Calculated properties

We ran r2SCAN on the (001) surface of Ba4Ag3Mn2O4S4 (space group Ibam) and found that its surface energy σ is 0.57 J/m2. We ran r2SCAN on the (1 0 2) surface plane of monoclinic B4 Mn1 Mo3 (space group Pm, no. 6) and found that its surface energy σ is 2.84 J/m2. When the (331) surface of C15 CaPt2 (space group Fd-3m) is calculated with r2SCAN, the surface energy σ is 1.44 J/m2. When the (3 0 1) surface plane of tetragonal Cr8 V1 (space group I4/mmm, no. 139) is calculated with r2SCAN, the surface energy σ is 2.74 J/m2. When the (001) surface of Tb2Cr2C3 (space group C2/m) is calculated with r2SCAN, the surface energy σ is 1.49 J/m2. We ran r2SCAN+rVV10 on the (100) surface of BeCdGe2As4 (space group I-42m) and found that its surface energy σ is 0.90 J/m2. When the (1 0 3) surface plane of orthorhombic Au4 Ba3 Sn4 (space group Immm, no. 71) is calculated with r2SCAN, the surface energy σ is 0.62 J/m2. We ran r2SCAN on the (10$\bar{1}$1) surface plane of trigonal Ba1 Bi2 O6 (space group P$\bar{3}$1m, no. 162) and found that its surface energy σ is 0.71 J/m2. We ran r2SCAN on the (1 5 0) surface plane of orthorhombic C1 Ge1 Ti3 (space group Cmcm, no. 63) and found that its surface energy σ is 2.14 J/m2. When the (0 0 1) surface plane of orthorhombic Mg4 Ni1 Sr1 (space group Pmma, no. 51) (no spin) is calculated with r2SCAN, the surface energy σ is 0.68 J/m2. We ran r2SCAN+rVV10 on the (001) surface of Sc5Sb4S (space group I4/m) and found that its surface energy σ is 0.67 J/m2. When the (1 1 1) surface plane of monoclinic Mg2 Pt1 Si2 (space group C2/m, no. 12) is calculated with r2SCAN, the surface energy σ is 1.14 J/m2. We ran r2SCAN on the (1 1 0) surface plane of tetragonal Cs3 P7 (space group P4$_{1}$, no. 76) and found that its surface energy σ is 0.12 J/m2. We ran r2SCAN+rVV10 on the (1 0 $\bar{1}$) surface plane of monoclinic S4 Si1 Sr2 (space group P2$_{1}$/m, no. 11) and found that its surface energy σ is 0.43 J/m2. When the (1 2 1) surface plane of tetragonal As4 Be2 Si1 Sn1 (space group I$\bar{4}$, no. 82) is calculated with r2SCAN, the surface energy σ is 0.92 J/m2. We ran r2SCAN+rVV10 on the (2 1 0) surface plane of orthorhombic Co1 P1 Zr1 (space group Pnma, no. 62) (no spin) and found that its surface energy σ is 2.23 J/m2. When the (10$\bar{1}$2) surface plane of hexagonal Cd2 Dy1 (space group P6/mmm, no. 191) is calculated with r2SCAN, the surface energy σ is 1.04 J/m2. When the (1 1 0) surface plane of monoclinic P3 Sb1 Sn2 Zn2 (space group C2, no. 5) is calculated with r2SCAN (remark: may be polar), the surface energy σ is 0.70 J/m2. We ran r2SCAN on the (0 0 1) surface plane of tetragonal Fe3 Ga1 Si2 (space group P4/mmm, no. 123) (no spin) and found that its surface energy σ is 2.43 J/m2. We ran r2SCAN on the (001) surface of NdBiO2Cl2 (space group P4mm) (remark: may be polar) and found that its surface energy σ is 0.41 J/m2. When the (2 1 1) surface plane of cubic Fe7 Ge1 (space group Fm$\bar{3}$m, no. 225) is calculated with r2SCAN, the surface energy σ is 2.20 J/m2. We ran r2SCAN on the (11$\bar{2}$1) surface plane of trigonal Ca1 Ir2 O9 Sr3 (space group P$\bar{3}$m1, no. 164) (remark: perhaps lowered by a distortion) and found that its surface energy σ is 1.09 J/m2. When the (1 0 1) surface plane of orthorhombic Ga1 I8 Nb1 (space group Cmcm, no. 63) is calculated with r2SCAN+U, the surface energy σ is 0.04 J/m2. We ran r2SCAN on the (0 1 0) surface plane of orthorhombic O8 Sn3 Ti1 (space group Immm, no. 71) and found that its surface energy σ is 1.21 J/m2. When the (1 0 0) surface plane of orthorhombic Co1 La1 Ni4 (space group Cmmm, no. 65) is calculated with r2SCAN, the surface energy σ is 1.84 J/m2. When the (0 0 1) surface plane of orthorhombic O3 Rh1 Sr2 (space group Immm, no. 71) is calculated with r2SCAN+rVV10, the surface energy σ is 0.91 J/m2. When the (1 1 0) surface plane of tetragonal I5 In1 Sn2 (space group I4/mcm, no. 140) is calculated with r2SCAN+rVV10, the surface energy σ is 0.25 J/m2. When the (1 0 1) surface plane of orthorhombic Ga1 Sr2 (space group Pnma, no. 62) is calculated with PBEsol, the surface energy σ is 0.56 J/m2. We ran r2SCAN on the (1 1 3) surface plane of monoclinic Cu1 Ga3 Mg3 (space group C2/m, no. 12) and found that its surface energy σ is 0.86 J/m2. When the (1 2 0) surface plane of orthorhombic Ga1 Ho1 O3 (space group Pnma, no. 62) is calculated with r2SCAN+rVV10, the surface energy σ is 1.87 J/m2. When the (411) surface of Ca3Ir4Ge4 (space group I-43m) is calculated with r2SCAN, the surface energy σ is 1.38 J/m2. We ran r2SCAN on the (010) surface of HgCd2Te3 (space group Cmc21) and found that its surface energy σ is 0.19 J/m2.